crystal	space group	system	method	surface energy [J/m²]
niobium vanadium carbide Nb2VC2	R3m	(0001) surface plane	r2SCAN meta-GGA	2.3
Li-Ca-Cu compound Li2Ca2Cu15	R-3m	(02-21) surface plane	r2SCAN meta-GGA	1.3
La6ZrO12	R-3	(31-42) surface	r2SCAN meta-GGA	0.7
Dy2O3	P-3m1	(01-11) surface	r2SCAN+rVV10	1.3
Lu2GeO5 (1 0 1) surface	C2/c	-	r2SCAN meta-GGA	1.2
Ho2Pt8B	Amm2	(151) surface	r2SCAN meta-GGA	1.5
ordered GeTe0.5S0.5 (1 0 0) surface	P21/m	-	r2SCAN meta-GGA	0.1
copper mercury telluride CuHg2Te3	Imm2	(1 2 1) surface plane	r2SCAN+rVV10	0.4
Mg-Pd compound Mg2Pd	Fd-3m	(1 0 0) surface plane	r2SCAN meta-GGA	1.1
Ge2Te3 (11-26) surface	R-3m	-	r2SCAN+rVV10	0.4
chalcopyrite AuInTe2 (1 0 1) surface	-	-	r2SCAN meta-GGA	0.2
Mo4GaAlC2	P-6m2	(10-10) surface	r2SCAN meta-GGA	1.9